Calculated properties

| formula | theory | final-state energy relative to the initial state of the hop [eV] | migration energy [eV] |
|---|---|---|---|
| one carbon atom migrating via the Si⁰–Si⁺¹–O pathway (entry 75, with a 2.45 Å Si–Si bond and a 151° Si–O–Si angle) at the model A interface between (111) silicon and SiO2 at a strain of +6.0% | PET-MAD (a learned potential) | 1.68 | 2.35 |